{"compound": "tetragonal Au4PCl", "space_group": "I4_1/amd, no. 141", "method": "r2SCAN+rVV10", "mass density [g/cm³]": 10.74, "energy relative to the most stable decomposition products [meV atom⁻¹]": 286, "cohesive energy [eV per atom]": 3.29, "total density of states (TDOS) at EF [per eV per atom]": 0.08}
{"compound": "monoclinic Sc2SnO5", "space_group": "C2/m, no. 12", "system": "spin-restricted", "method": "r2SCAN meta-GGA", "mass density [g/cm³]": 4.95, "cohesive energy [eV per atom]": 6.19}
{"compound": "rhombohedral CsVF3", "space_group": "R3m, no. 160", "method": "r2SCAN+U", "mass density [g/cm³]": 4.90, "energy relative to the most stable decomposition products [meV atom⁻¹]": -18}
{"compound": "orthorhombic Cu2ZnO2", "space_group": "Pca2_1, no. 29", "method": "r2SCAN meta-GGA", "mass density [g/cm³]": 6.12, "energy relative to the most stable decomposition products [meV atom⁻¹]": 49, "cohesive energy [eV per atom]": 3.90, "total density of states (TDOS) at EF [per eV per atom]": 0.03}